Calculated properties

compound; system; method; remark; result
the reaction SiCl2* → SiCl* + Cl* on Si-terminated C54-TiSi2(111) precovered with 17.6 Si per nm²; 1.36 nm² cell; harmonic transition-state theory on RPBE//rev-vdW-DF2; "the surface itself rearranges; the layer rearranges into a lower form than its reference; the layer has a lower arrangement that the search missed; the search may have missed a lower arrangement of the layer"; "log10 of the forward rate constant in s⁻¹ (200 °C) 2.7; log10 of the forward rate constant in s⁻¹ (300 °C) 4.5; log10 of the forward rate constant in s⁻¹ (400 °C) 5.7"
cyclo[CH(O)CHCHCHCH]_ad → CHCHCHCHCHO_ad on the (110) surface of Mo; -; harmonic transition-state theory on optB88-vdW//rev-vdW-DF2; the same calculation in rev-vdW-DF2 missed its lab check on barriers; "log10 of the forward rate constant in s⁻¹ (200 °C) 6.2; log10 of the forward rate constant in s⁻¹ (300 °C) 7.4; log10 of the forward rate constant in s⁻¹ (400 °C) 8.3; log10 of the backward rate constant in s⁻¹ (300 °C) 3.3"
H-transfer step from adsorbed CH3C(C)C(CH2)O to the Ru(0001) surface, CH3C(C)C(CH2)O* → CH3C(C)C(CH)O* + H*; -; harmonic transition-state theory on r²SCAN+rVV10//rev-vdW-DF2; the same calculation in rev-vdW-DF2 missed its lab check on barriers; "log10 of the forward rate constant in s⁻¹ (200 °C) 6.4; log10 of the forward rate constant in s⁻¹ (300 °C) 7.6; log10 of the forward rate constant in s⁻¹ (400 °C) 8.5; log10 of the backward rate constant in s⁻¹ (300 °C, per site at unit coverages) 6.2"
Co(0001): cyclo[C(CH2CH3)CH2CH2CH2CH2]* → cyclo[C(CH2CH3)CH2CH2CH2CH]* + H*; -; harmonic transition-state theory on optB88-vdW//rev-vdW-DF2; the same calculation in rev-vdW-DF2 missed its lab check on barriers; "log10 of the forward rate constant in s⁻¹ (200 °C) 10.4; log10 of the forward rate constant in s⁻¹ (300 °C) 10.8; log10 of the forward rate constant in s⁻¹ (400 °C) 11.1; log10 of the backward rate constant in s⁻¹ (300 °C, per site at unit coverages) 4.3"
MoCl5* dissociation into MoCl4* and Cl* on the Si-terminated (112) surface of tetragonal MoSi2 with 7.3 preadsorbed H atoms per nm²; supercell area of 1.24 nm²; harmonic transition-state theory on optB88-vdW//rev-vdW-DF2; "the same calculation in rev-vdW-DF2 missed its lab check on clean surfaces' barriers; the layer rearranges into a higher form than its reference, and a lower one may exist; it may split as it lands; the surface itself rearranges; may be too fast, as any rise to the separated fragments isn't counted"; "log10 of the forward rate constant in s⁻¹ (200 °C) 6.8; log10 of the forward rate constant in s⁻¹ (300 °C) 7.7; log10 of the forward rate constant in s⁻¹ (400 °C) 8.4"
Al(CH3)2F* -> Al(CH3)2* + F* on γ-TiAl(110) with Al termination; -; harmonic transition-state theory on RPBE//rev-vdW-DF2; -; "log10 of the forward rate constant in s⁻¹ (200 °C) 8.0; log10 of the forward rate constant in s⁻¹ (300 °C) 8.9; log10 of the forward rate constant in s⁻¹ (400 °C) 9.5; log10 of the backward rate constant in s⁻¹ (300 °C, per site at unit coverages) 12.5; log10 of the reaction probability per collision from the gas (300 °C) -3.8"
loss of one N atom from adsorbed CH3C(C)N to the Al/Ni-terminated NiAl(110) surface, leaving CH3CC* and N*; -; harmonic transition-state theory on RPBE//rev-vdW-DF2; -; "log10 of the forward rate constant in s⁻¹ (200 °C) 1.4; log10 of the forward rate constant in s⁻¹ (300 °C) 3.6; log10 of the forward rate constant in s⁻¹ (400 °C) 5.2; log10 of the backward rate constant in s⁻¹ (300 °C, per site at unit coverages) 3.7"
the reaction CH3C(C)C(CH)CH3* → CH3C(C)C(C)CH3* + H* on Ru/Si-terminated CsCl-type RuSi(110); -; harmonic transition-state theory on optB88-vdW//rev-vdW-DF2; the same calculation in rev-vdW-DF2 missed its lab check on barriers; "log10 of the forward rate constant in s⁻¹ (200 °C) 9.9; log10 of the forward rate constant in s⁻¹ (300 °C) 10.5; log10 of the forward rate constant in s⁻¹ (400 °C) 10.9; log10 of the backward rate constant in s⁻¹ (300 °C, per site at unit coverages) 9.3"